DFT results

Within r²SCAN+U, Li2UMoO6 in P1, #1 is found to have a separation of the two highest valence bands in the VBM spin channel of 0.04 eV.